Computed values

compound  system  theory  change in the cell's outward dipole (after the step, with any gaseous product gone, from the surface before the step) [e Å]
Si(111):H (1 H per top Si)  etch step (*Si)3SiH + CF3(g) → (*Si)3Si• + CHF3(g) (CF3• taking H), simulation cell of 1.15 nm²  r2SCAN+rVV10  -0.01